First-principles data

Within r2SCAN meta-GGA, Ag3Cu2Al5 (No. 8) is found to have a lattice constant a of 9.890 Å, a lattice constant b of 2.870 Å and a lattice parameter c of 10.77 Å.

Within GGA-PBEsol, a neutral bismuth vacancy in YGeBi (No. 63) (30 atoms per supercell) (remark: doubtful) is found to have a near-Fermi-level density of states (DOS, window half-width ≈ 0.4 eV) of 0.374 states/eV per atom.

TiV2Nb2Cr2 (No. 12) was studied in mBEEF (remark: doubtful: it includes the strain energy of another functional's geometry), where its E_form equals 0.13 eV per atom.

Within r2SCAN meta-GGA, MoRu3Al2 (No. 123) is found to have a near-Fermi-level density of states (DOS, window half-width ≈ 0.4 eV) of 0.583 states/eV per atom.

Within r2SCAN-L, Cd substituting for Mg in Mg2AuAg (P4/mmm) (1 in 16) is found to have a near-Fermi-level density of states (DOS, window half-width ≈ 0.4 eV) of 0.283 states/eV per atom.

Fe4PtNi3 (R3m) was studied in GGA-PBEsol, where its volume per atom equals 11.7 Å³ per atom.

Within optB88-vdW, Pt substituting for Ag (site 1 of 3) in Ag5In3 (Cmmm) (1 in 20) is found to have a near-Fermi-level density of states (DOS, window half-width ≈ 0.4 eV) of 0.325 states/eV per atom.

Within r2SCAN meta-GGA, the TiCo2Al3 (110) surface (No. 123) (4.0 Å thick layer) is found to have a near-Fermi-level density of states (DOS, window half-width ≈ 0.2 eV) of 0.591 states/eV per atom and a highest spin moment of any atom of 1.307 Bohr magnetons.

Within r2SCAN+rVV10, a two-dimensional crystal of ZnSbI (No. 63) (1 layer thick) is found to have an E_vac − E_VBM of 4.99 eV.

Within HSE12s, the BeZn2Se2Te (11-20) surface (No. 156) (9.9 Å thick layer) is found to have a CBM depth below vacuum of 3.24 eV.

Nb5V3C3N5 (No. 156) was studied in r2SCAN+D3(BJ)-ATM, where its E_form equals -0.92 eV per atom.

the Co3NiSiGe (100) surface (No. 31) (3.7 Å thick layer) was studied in GGA-PBEsol, where its near-Fermi-level density of states (DOS, window half-width ≈ 0.2 eV) equals 1.162 states/eV per atom, its spin polarization P close to the Fermi level equals -50.28 % and its highest spin moment of any atom equals 1.388 Bohr magnetons.

Within r2SCAN meta-GGA, CuInSnSe4 (Imma) is found to have an E_form of -0.49 eV per atom.

Barium-site strontium in BaMg2AuAg (No. 107) (1 out of 5) was studied in r2SCAN meta-GGA, where its substitution energy equals -0.02 eV.

Within HSE06 hybrid DFT, Pb2CdSSe2 (No. 44) (remark: doubtful: it includes the strain energy of another functional's geometry) is found to have an E_form of -0.58 eV per atom.

Within PET-MAD-S 1.6 (machine-learned potential), Ga2Al4P3Sb3 (P-4m2) is found to have an elastic modulus C44 of 46.22 GPa, a Poisson's ratio νH in the Hill approximation of 0.259 and a calculated Vickers hardness (empirical relation) of 5.418 GPa.